Task: estimate the r²SCAN result for As substituting for N in AlN (space group Fm-3m) (1 in 27).
Answer: unit-cell parameter a 4.091 angstrom, average distance from the dopant site to its 6 nearest neighbors 2.229 angstrom and lattice volume change on a per-atom basis 4.320 %

Task: estimate the LDA result for an atomically thin sheet of GeO<sub>3</sub>Sn (space group R-3, no. 148) (1 monolayer).
Answer: ionization energy 5.80 eV

Q: What does r2SCAN+SOC give for AsMg<sub>2</sub>Ni<sub>3</sub> (space group P6<sub>3</sub>/mmc, no. 194)?
A: The average DOS within approximately ±0.4 eV of the Fermi level is 0.492 states/eV per atom.

Q: What does EV93 give for CoPtSi<sub>4</sub>TiW (space group Cm, no. 8)?
A: The average DOS within approximately ±0.4 eV of the Fermi level is 0.533 states/eV per atom.

Task: estimate the LAK result for As-site Ge (6-fold site) in As<sub>2</sub>W (space group C2/m, no. 12) (1 of 24 replaced).
Answer: average DOS within approximately ±0.4 eV of the Fermi level 0.353 states/eV per atom

Q: What does r2SCAN+D3(BJ) give for Ga-site Ti (site 3 of 3) in ordered Ga<sub>0.875</sub>Al<sub>0.125</sub>As (space group R3, no. 146) (1 of 14 replaced)?
A: The total spin magnetic moment of the cell is 0.926 Bohr magnetons and the maximum spin magnetic moment on a single atom is 0.713 Bohr magnetons.

Task: estimate the TASK result for the (11-20) face of GeO<sub>6</sub>SrTe (space group P312, no. 149) (10.2 Å thick).
Answer: CBM depth below vacuum 3.88 eV

Q: What does r²SCAN give for W-site Mn (next to 6 Si, 2 Ti and 4 W) in Si<sub>8</sub>Ti<sub>3</sub>V<sub>3</sub>W<sub>2</sub> (space group Pmm2, no. 25) (1 of 4 replaced)?
A: The average DOS within approximately ±0.4 eV of the Fermi level is 0.584 states/eV per atom.

Task: estimate the HSE06+D3(BJ) result for Bi substituting for P in HgAsP (space group P3m1) (1 in 9).
Answer: computed E<sub>LUMO</sub> − E<sub>HOMO</sub> 0.162 eV

Task: estimate the HSE06 result for the (001) surface of NbNiAs (space group Pnma) (14.4 Å film).
Answer: average DOS within approximately ±0.2 eV of the Fermi level 0.349 states/eV per atom

Q: What does r²SCAN give for the (001) surface of MgAgBi (space group P4/nmm) (13.7 Å film)?
A: The E<sub>surf</sub> is 0.30 J/m2.

Q: What does GGA-PBEsol give for the (110) surface of Ag3Cu7 (space group P4mm) (5.8 Å film)?
A: The workfunction is 4.69 eV.

Q: What does LAK give for O-site P in Ba<sub>2</sub>O<sub>6</sub>SnTi (space group Fm-3m, no. 225) (4.17% P doping)?
A: The computed largest energy gap near the Fermi level is 1.744 eV and the computed E<sub>LUMO</sub> − E<sub>HOMO</sub> is 0.000 eV.

Task: estimate the MACE-MPA-0 (machine-learned potential) result for the (11-20) face of CoFeNiPt (space group R3m, no. 160) (5.2 Å thick).
Answer: E<sub>surf</sub> 2.09 J/m2

Task: estimate the LDA result for InSc<sub>3</sub>Zn<sub>2</sub> (space group P4/mmm, no. 123).
Answer: computed band gap E<sub>g</sub> 0.00 eV

Task: estimate the AM05 result for a neutral O-site vacancy in OSn<sub>2</sub>Sr<sub>6</sub> (space group P2<sub>1</sub>/c, no. 14) (pure-element reservoirs, 36-atom supercell) (remark: doubtful: it includes the strain energy of another functional's geometry).
Answer: defect formation energy 6.13 eV

Task: estimate the r2SCAN+SOC result for a neutral Sr-on-Ca antisite defect in Au<sub>2</sub>CaSr<sub>2</sub> (space group P4/mbm, no. 127) (periodic cell with 40 atoms).
Answer: average DOS within approximately ±0.4 eV of the Fermi level 0.577 states/eV per atom

Task: estimate the HSE06 result for the (110) face of MgTe<sub>4</sub>Y<sub>2</sub> (space group C2/m, no. 12) (12.2 Å thick).
Answer: computed minimum direct energy gap 2.194 eV

Task: estimate the r²SCAN result for a neutral Mg-on-Zn antisite defect in Mg<sub>2</sub>ScZn (space group P4mm, no. 99) (periodic cell with 32 atoms).
Answer: average nearest-neighbor outward relaxation at the defect site 0.042 angstrom and maximum host-atom displacement Δr<sub>max</sub> 0.126 angstrom

Task: estimate the v2-sregTM result for the (11-20) face of CN<sub>2</sub>Nb<sub>2</sub>W (space group P-6m2, no. 187) (8.8 Å thick).
Answer: average DOS within approximately ±0.2 eV of the Fermi level 0.445 states/eV per atom

Q: What does rVV10 give for WMoS2Te2 (space group P2/m) (remark: doubtful: the gap is so narrow that the bands may be inverted)?
A: The conduction-band effective mass is 1.20 mₑ.

Task: estimate the r²SCAN result for Zn-site Mg (next to 6 Cu and 8 Zn) in Cu<sub>4</sub>Zn<sub>3</sub> (space group I4/mmm, no. 139) (1 of 15 replaced).
Answer: average DOS within approximately ±0.4 eV of the Fermi level 0.253 states/eV per atom

Task: estimate the PBEsol+DMFT result for Ti-site Pb (site 1 of 2) in InO<sub>2</sub>Ti<sub>4</sub>Zn (space group P-6m2, no. 187) (1 of 16 replaced).
Answer: largest local d moment surviving at long times in the paramagnet 0.314 Bohr magnetons and maximum instantaneous local moment of a d shell 1.649 Bohr magnetons

Task: estimate the MACE-MPA-0 (machine-learned potential) result for a neutral Si interstitial in LaV2Si2C (space group P4/mmm) (24-atom cell, from the pure elements).
Answer: defect formation energy 3.53 eV